{"compound": "antimony triiodide", "space_group": "No. 173", "expt.": "SbI3 (R-3): band gap 2.2 eV", "method": "HSE06@PBE", "calculated direct gap Eg,dir [eV]": 2.527}
{"compound": "Hf3S4Se2", "space_group": "No. 164", "system": "(0001) biaxial strain, ε = +1.5%", "method": "LDA", "volume [Å^3/atom]": 22.0}
{"compound": "ZnPt", "space_group": "No. 198", "method": "WC", "DOS near EF (about ±0.2 eV) [states/eV per atom]": 0.403}
{"compound": "CdPSe3", "space_group": "R-3", "system": "+2% biaxial strain in the (0001) plane, other dimensions held", "method": "rev-vdW-DF2", "E_strain [meV per atom]": 6.152, "⟨σ∥⟩ (tension positive) [GPa]": 1.926}